Computed values

Compound; Symmetry; System; Theory; Remark; Result
Hf0.5Zr0.5O2 on Si(001) with an interfacial SiO2 layer; -; "Zr atom (bonded to 6 O at 2.03 to 2.28 Å and 1 H at 2.05 Å; bonded to the added H; 5.0 Å into the amorphous Hf0.5Zr0.5O2 from the SiO2/Hf0.5Zr0.5O2 interface nearest the channel's upper face) at interstitial H (charge -1; 4.7 Å into the amorphous Hf0.5Zr0.5O2 from the SiO2/Hf0.5Zr0.5O2 interface nearest the channel's lower face) in a stack"; PBEsol ΔSCF on HSE06 geometries; "atoms' shifts narrowly missed their lab check; one small model of the interface; without the defect, a final state kept from drawing electrons into an empty level; a final state kept from drawing electrons into an empty level"; "XPS binding-energy shift of Zr 3d from the same atom's defect-free value -0.32 eV; initial-state contribution to the Zr 3d core-level shift relative to the same atom without the defect -0.23 eV; final-state component of the Zr 3d CLS vs. the same atom in the defect-free cell -0.09 eV"
MIM structure with a monoclinic ZrO2(010) dielectric, TiN(001) electrodes and 5.5 × 10¹⁴ cm⁻² of excess O; -; "Zr atom (bonded to 8 O at 2.10 to 2.53 Å; bonded to the added O; 2.9 Å into the monoclinic ZrO2(010) from the electrode's outer plane) at interstitial O (2.5 Å into the monoclinic ZrO2(010) from the electrode's outer plane) in a stack"; r²SCAN ΔSCF; "atoms' shifts narrowly missed their lab check; one small model of the interface; includes a wider rearrangement of the stack; atoms move off their sites; without the defect, a final state screened by an electron from the metal, up to 1 eV under the poorly screened one; a final state screened by an electron from the metal, up to 1 eV under the poorly screened one"; XPS binding-energy shift of Zr 3d from the same atom's defect-free value -0.06 eV
monoclinic zirconia; -; C-for-O substitution next to a Ga-for-Zr substitution, charge +1, on the O site with 3 Zr at 2.05 to 2.16 Å, atom: Zr with 6 O at 2.05 to 2.28 Å and 1 C at 2.40 Å, 2.1 Å from the defect; PBEsol ΔSCF on r²SCAN geometries; such values missed their lab check, which had only other elements; Zr 3d XPS chemical shift relative to the defect-free host -0.37 eV
orthorhombic Hf0.5Zr0.5O2(100) on amorphous SiO2; -; "Zr atom (bonded to 6 O at 1.98 to 2.41 Å; 7.3 Å from the defect's centre; 1.5 Å into the orthorhombic Hf0.5Zr0.5O2 from the interface) at an O vacancy with added H (charge +3; 1.4 Å into the amorphous SiO2 from the interface) in a stack"; PBEsol ΔSCF on HSE06 geometries; "atoms' shifts narrowly missed their lab check; one small model of the interface; the alloy is an ordered stand-in; includes a wider rearrangement of the stack; atoms move off their sites; the passivant doesn't stay bonded at the defect"; "ΔBE Zr 3d vs. the mean reference line in pristine orthorhombic Hf0.5Zr0.5O2 0.78 eV; initial-state ΔE_B of Zr 3d relative to the mean line in orthorhombic Hf0.5Zr0.5O2 without the defect 0.79 eV; final-state term of ΔE_B(Zr 3d) relative to the mean E_B inside defect-free orthorhombic Hf0.5Zr0.5O2 -0.01 eV"
ZrSiO4; I41/amd; P on Si's site next to a vacancy of Zr, charge -1, atom: Zr with 7 O at 2.08 to 2.22 Å, 3.5 Å from the defect; r²SCAN ΔSCF; such values missed their lab check, which had only other elements; "Zr 3d XPS chemical shift relative to the defect-free host -0.05 eV; initial-state term of ΔE_B(Zr 3d) (defective minus perfect crystal) -0.08 eV; core-hole screening component of the zirconium 3d XPS chemical shift vs. the defect-free crystal 0.03 eV"
amorphous ZrO2 on amorphous Al2O3; -; "Zr atom (bonded to 6 O at 2.01 to 2.15 Å; 2.2 Å from the defect's centre; 4.7 Å into the amorphous ZrO2 from the other interface) at an O vacancy (charge +2; 5.5 Å into the amorphous ZrO2 from the interface) in a stack"; r²SCAN ΔSCF on HSE06 geometries; "atoms' shifts narrowly missed their lab check; one small model of the interface; includes a wider rearrangement of the stack"; zirconium 3d binding energy minus its average over the interior of the amorphous ZrO2 lacking the defect -0.02 eV
monoclinic hafnium oxide; -; Nb-for-Hf substitution next to a Zr-for-Hf substitution, charge +1, atom: Zr with 7 O at 2.04 to 2.25 Å, part of the defect; r²SCAN ΔSCF; such values missed their lab check, which had only other elements; "Zr 3d core-level shift with respect to Zr_Hf in the 0 charge state 0.26 eV; initial-state contribution to the Zr 3d core-level shift relative to substitutional Zr on the Hf site in charge state 0 0.27 eV; final-state component of the Zr 3d CLS (vs. Zr_Hf with q = 0) -0.01 eV"
HZO (HfZrO4); #7; W-for-Hf substitution next to a vacancy on the Zr sublattice, polar orthorhombic phase, Hf and Zr in alternate (001) planes, charge 0, atom: Zr with 6 O at 1.98 to 2.30 Å, 3.4 Å from the defect; r²SCAN ΔSCF; such values missed their lab check, which had only other elements; "Zr 3d XPS chemical shift relative to the defect-free host 0.24 eV; initial-state term of ΔE_B(Zr 3d) (defective minus perfect crystal) 0.27 eV; core-hole screening component of the zirconium 3d XPS chemical shift vs. the defect-free crystal -0.03 eV"
hexagonal lanthanum oxide; -; Y-for-La substitution next to a Zr-for-La substitution, charge +1, on the O site with 4 La at 2.37 to 2.45 Å, atom: Zr with 6 O at 2.11 to 2.21 Å, part of the defect; HSE06 ΔSCF on r²SCAN geometries; such values missed their lab check, which had only other elements; Zr 3d core-level shift with respect to Zr_La in the +1 charge state -0.05 eV
wurtzite aluminum nitride; #186; Y-for-Al substitution next to a Zr-for-Al substitution, charge +1, atom: Zr with 5 N at 2.03 to 2.76 Å, part of the defect; HSE06 ΔSCF on r²SCAN geometries; such values missed their lab check, which had only other elements; Zr 3d core-level shift with respect to Zr_Al in the +1 charge state -0.19 eV